First-principles data

Within DFT (PBEsol), a La_Hf center (4-fold site) in ordered Hf0.75Ti0.25O2 [Fmm2] (1 in 6) is found to have a total spin magnetic moment of the cell of 0.986 μ_B and a highest spin moment of any atom of 0.114 μ_B.
Within PW91, a Va_Co^0 center in VCoSi [F-43m] (24-atom cell) (remark: doubtful) is found to have a total spin magnetic moment of the cell of 0.314 μ_B and a highest spin moment of any atom of 0.073 μ_B.
Within DFT (PBEsol), a Vac_In^0 center (site 3 of 5) in ordered In0.625Al0.375N [Cm] (32-atom cell) is found to have a total spin magnetic moment of the cell of 3.001 μ_B and a highest spin moment of any atom of 0.483 μ_B.
Within rVV10, a Vac_O^0 center (site 1 of 3) in chromium(VI) oxide [Ama2] (32-atom cell) is found to have a total spin magnetic moment of the cell of 2 μ_B and a highest spin moment of any atom of 0.686 μ_B.